DFT results

Q: What does RPBE-D3//r2SCAN+rVV10 give for SiMe3(NMe2) adsorbed on α-quartz SiO2(0001) with 9.7 geminal silanols per nm² (molecular adsorption, coverage 0.70 nm⁻²) (remark: the same calculation in r2SCAN+rVV10 missed its lab check)?
A: The E_ads (negative for stable adsorption) is -0.73 eV.

Task: estimate the rev-vdW-DF2//r2SCAN+rVV10 result for hydroxylated monoclinic HfO₂(1̄11) (2.3 terminal OH and 2.3 bridging OH per nm²) with adsorbed SiH₂ (molecular adsorption, coverage 0.76 nm⁻²) (remark: not checked against measurements).
Answer: E_ads (negative for stable adsorption) -2.33 eV

Q: What does RPBE-D3//r2SCAN+rVV10 give for GeH4 adsorbed on β-Si3N4(0001) with 6.0 OH and 6.0 NH per nm² (coverage 0.67 per nm², intact) (remark: not checked against measurements; the surface is metastable, as it has a lower form)?
A: The E_ads (negative for stable adsorption) is -0.26 eV.

Q: What does rev-vdW-DF2 give for HI adsorbed on the Mo(110) surface (remark: this method missed its lab check; some starts fell apart, so it may be short-lived)?
A: The adsorption energy (negative values indicate binding) is -0.91 eV.

Q: What does rev-vdW-DF2//r2SCAN+rVV10 give for SiCl₄ on the 2×1 reconstructed Si(100) surface terminated by one H per dimer atom (molecular adsorption, coverage 0.85 nm⁻²) (remark: not checked against measurements)?
A: The E_ads (negative for stable adsorption) is -0.30 eV.

Task: estimate the r2SCAN+rVV10//rev-vdW-DF2 result for Si₂Cl₆ adspecies on the Si termination of CoSi₂(111) (remark: the same calculation in rev-vdW-DF2 missed its lab check).
Answer: adsorption energy (negative values indicate binding) -0.51 eV and formation energy E_f with respect to gaseous HCl, SiH₄ and H₂ -5.43 eV

Q: What does r2SCAN+rVV10 give for CH2F2 adsorbed on bare RuAl(110) (coverage 1.00 per nm², intact) (remark: this method missed its lab check)?
A: The E_ads (negative for stable adsorption) is -0.34 eV.

Task: estimate the r2SCAN+rVV10 result for acetic acid adsorbed on fluorinated β-Ga2O3(010), with 2.9 terminal F and 8.7 bridging F per nm² (coverage 0.73 per nm², intact) (remark: not checked against measurements; the surface is metastable, as it has a lower form).
Answer: E_ads (negative for stable adsorption) -1.89 eV

Q: What does ωB97M-V//r2SCAN+rVV10 give for SiH₃(NiPr₂) on the 2×1 reconstructed Ge(100) surface terminated by one Cl per dimer atom (molecular adsorption, coverage 0.78 nm⁻²) (remark: not checked against measurements; at best metastable, as a reacted form is lower in r2SCAN+rVV10)?
A: The E_ads (negative for stable adsorption) is -0.47 eV.

Task: estimate the RPBE-D3//r2SCAN+rVV10 result for AlMe3 adsorbed on bare α-Al2O3(1-102) (coverage 0.82 per nm², intact) (remark: not checked against measurements; counts from the monomer, though the vapour can be largely dimers).
Answer: E_ads (negative for stable adsorption) -2.20 eV

Q: What does RPA@PBEsol//r2SCAN+rVV10 give for HNMe2 adsorbed on a free monolayer of MoS2 (molecular adsorption, coverage 0.72 nm⁻²) (remark: not checked against measurements)?
A: The E_ads (negative for stable adsorption) is -0.27 eV.

Task: estimate the r2SCAN+rVV10//rev-vdW-DF2 result for adsorbed NO on Si-terminated C54-TiSi₂(111) (remark: the same calculation in rev-vdW-DF2 missed its lab check).
Answer: adsorption energy (negative values indicate binding) -2.57 eV and formation energy E_f with respect to gaseous NH₃, H₂O and H₂ 1.89 eV

Q: What does optB88-vdW//rev-vdW-DF2 give for Si₂H₆ on the mixed cobalt/silicon-terminated CoSi (100) surface (remark: the same calculation in rev-vdW-DF2 missed its lab check; some starts fell apart, so it may be short-lived)?
A: The adsorption energy (negative values indicate binding) is -2.06 eV and the ΔE_form (ref. SiH₄(g) and H₂(g)) is -1.92 eV.

Task: estimate the rev-vdW-DF2//r2SCAN+rVV10 result for atomic F adsorbed on a free sheet of graphene (surface concentration 0.77E14 cm-2) (remark: not checked against measurements).
Answer: E_ads (negative for stable adsorption) -1.88 eV and E_ads (vs. ½ F₂) -0.70 eV

Task: estimate the rev-vdW-DF2 result for BuSH adsorbed on Ru(0001), with a quarter layer of O in hcp hollows (2×2) (molecular adsorption, coverage 0.99 nm⁻²) (remark: not checked against measurements).
Answer: E_ads (negative for stable adsorption) -1.70 eV

Q: What does ωB97M-V//r2SCAN+rVV10 give for atomic O adsorbed on Si0.5Ge0.5(100)-(2×1), with one Cl on each dimer atom (surface concentration 0.82E14 cm-2) (remark: not checked against measurements; one random arrangement of the alloy; a bond of the surface opens)?
A: The E_ads (negative for stable adsorption) is -6.61 eV and the E_ads (vs. ½ O₂) is -3.93 eV.

Q: What does rev-vdW-DF2 give for Co(CH₂CHCH₂)(CO)₃ on the mixed aluminum/cobalt-terminated CoAl (110) surface (remark: this method missed its lab check)?
A: The adsorption energy (negative values indicate binding) is -0.61 eV and the formation energy referenced to solid Co and gas-phase CH₄, H₂O and H₂ is 8.44 eV.

Task: estimate the r2SCAN+rVV10 result for HCHO on bare NiSi(010), Miller indices referred to the Pnma cell with b as the short axis (molecular adsorption, coverage 0.89 nm⁻²) (remark: not checked against measurements; the thin slab distorts; the surface is metastable, as it has a lower form).
Answer: E_ads (negative for stable adsorption) -2.75 eV

Task: estimate the rev-vdW-DF2 result for pyrrole adsorbed on bare Cu(111) (molecular adsorption, coverage 1.14 nm⁻²) (remark: the same calculation in r2SCAN+rVV10 missed its lab check).
Answer: E_ads (negative for stable adsorption) -0.67 eV

Q: What does RPBE//rev-vdW-DF2 give for I2 adspecies on the Si termination of TaSi₂(101̄2) (remark: the same calculation in rev-vdW-DF2 missed its lab check)?
A: The adsorption energy (negative values indicate binding) is -0.29 eV and the ΔE_form (ref. HI(g) and H₂(g)) is -0.22 eV.

Task: estimate the RPBE//rev-vdW-DF2 result for AlCl₃ on the mixed aluminum/iridium-terminated IrAl (110) surface (remark: the same calculation in rev-vdW-DF2 missed its lab check).
Answer: adsorption energy (negative values indicate binding) -1.08 eV and reaction energy of formation from solid aluminum, gaseous HCl and gaseous H₂ -3.97 eV

Task: estimate the r2SCAN+rVV10 result for O3 adsorbed on bare Ir(111) (coverage 0.98 per nm², intact) (remark: this method missed its lab check; at best metastable, as a reacted form is lower in r2SCAN+rVV10).
Answer: E_ads (negative for stable adsorption) -2.91 eV

Q: What does RPBE//rev-vdW-DF2 give for PF3 adsorbed on Al/Ni-terminated NiAl(110) (remark: the same calculation in rev-vdW-DF2 missed its lab check)?
A: The adsorption energy (negative values indicate binding) is -0.50 eV and the formation energy E_f with respect to gaseous HF, PH₃ and H₂ is -1.51 eV.

Task: estimate the r2SCAN+rVV10//rev-vdW-DF2 result for Ta(N(CH3)2)5 adsorbed on N-terminated ε-TaN(10-11) (remark: the same calculation in rev-vdW-DF2 missed its lab check; some starts fell apart, so it may be short-lived).
Answer: adsorption energy (negative values indicate binding) -3.18 eV and formation energy referenced to solid Ta and gas-phase CH₄, NH₃ and H₂ 6.46 eV